Neutral Cu on the Ta site (14-fold site) in Cu3Ta4 (P6/mmm, hexagonal) (simulation box of 28 atoms) was studied in r2SCAN, where its average nearest-neighbor outward relaxation at the defect site equals -0.015 Å and its maximum host-atom displacement equals 0.041 Å.
Within r2SCAN, the (110) surface of Sr3Al2Ge4 (C2/m) (7.9 Å film) is found to have a CBM depth below vacuum of 2.89 eV.